DFT results

Within r2SCAN meta-GGA, antiperovskite Mn4N (P = 12 GPa) is found to have a lowest q = 0 optical phonon frequency ν_opt (minus sign if imaginary) of 144.6 cm-1.